{"compound": "bare Cu(111) slab", "system": "reaction CoCp(CO)2 → C7H4CoO2* + H* (by C-H scission; CoCp(CO)2 = dicarbonyl(cyclopentadienyl)cobalt), supercell area 0.88 nm², p_gas = 10 Pa", "method": "transition-state theory on rev-vdW-DF2//r²SCAN+rVV10", "remark": "this method missed its lab check on sticking probabilities", "log10(k_−1/s⁻¹) for the reverse step at 250 °C": 4.8, "log10 of the reactive uptake coefficient at 250 °C": -7.5}
{"compound": "bare W(110) slab", "system": "reaction Hf(NMe2)4 → C8H23HfN4* + H* (by C-H scission; Hf(NMe2)4 = tetrakis(dimethylamido)hafnium) at a full inhibitor layer of pentanenitrile (bound by BuCN → C5H8N* + ½ H2; 2.7 per nm²), less one molecule per cell,, supercell area 1.48 nm², p_gas = 10 Pa", "method": "transition-state theory on r²SCAN+rVV10", "remark": "not checked against measurements; an unconfirmed saddle; other bonds change too; with estimated vibrations", "log10(k_−1/s⁻¹) for the reverse step at 250 °C": -1.4}